Calculated properties

Formula & Space group & Case & Functional & Remark & Result \\
\hline
HfZrBSi & P4/mmm & at the lattice parameters of HfZrCSi & PBEsol & - & density of states within about 0.2 eV of the Fermi level 0.366 states/eV per atom; mean Fermi velocity 7.024 10⁵ m/s; Drude plasma energy (mean over directions) 5.643 eV; Drude plasma energy (in the basal plane) 5.640 eV; resistivity times mean free path, ρλ (mean over directions) 11.20 10⁻¹⁶ Ω m²; resistivity times mean free path, ρλ (in the basal plane) 11.20 10⁻¹⁶ Ω m² \\
CaF2-type PtGa₂ & - & - & LAK & - & density of states within about 0.2 eV of the Fermi level 0.357 states/eV per atom; mean Fermi velocity 11.28 10⁵ m/s \\
NiRu & R-3m & on the lattice of NiCu & PBEsol & - & density of states within about 0.2 eV of the Fermi level 1.109 states/eV per atom; mean Fermi velocity 4.153 10⁵ m/s; largest spin moment on one atom 0.000 μB; Drude plasma energy (mean over directions) 8.358 eV; Drude plasma energy (in the basal plane) 8.850 eV; Drude plasma energy (along c) 7.274 eV \\
A15 V₃Sb & - & - & PBE & doubtful & density of states within about 0.2 eV of the Fermi level 0.598 states/eV per atom \\